Simulation summary

HISS predicts that an O vacancy with added N near the interface of amorphous Al2O3 on monolayer MoS2 (1.5 Å deep in a-Al2O3, measured from interface 1) (remark: one site in one model; includes a wider rearrangement of the stack; a lower structure may be missing; not checked against measurements) has a passivation reaction energy (negative if exothermic) exchanging atoms with N2 molecules at a Fermi level at mid-gap of monolayer MoS2 of 2.96 eV and a passivation reaction energy (negative if exothermic) from NH3, releasing 3/2 H2 (Fermi level at mid-gap of monolayer MoS2) of 4.18 eV.

HISS gives a normal As–As bond plus one extra N atom near the interface of Al2O3 with As-terminated In0.5Ga0.5As(001) (1.2 Å inside the In0.5Ga0.5As from interface 1, where its top As-terminated (001) surface meets Al2O3) (remark: one site in one model; includes a wider rearrangement of the stack; not checked against measurements) an energy change upon passivation, with atoms supplied by or released as N2 molecules and the Fermi energy at the center of the In0.5Ga0.5As bandgap (negative when exothermic) of 1.31 eV and a defect passivation reaction energy from NH3 evolving 3/2 H2, exothermic negative, E_F at midgap of In0.5Ga0.5As of 2.54 eV.

HISS predicts that an added N atom at a regular Si-Si bond near the Si4O5N2/Si(001) interface (1.0 Å from interface 1 on the Si side) (remark: one site in one model; not checked against measurements) has a passivation reaction energy ΔE_r (products minus reactants, N2 molecules as the atom reservoir, E_F at mid-gap of Si) of -0.42 eV and a defect passivation energy with NH3 as the reactant and 3/2 H2 as the byproduct (Fermi energy at the center of the silicon bandgap, negative if exothermic) of 0.81 eV.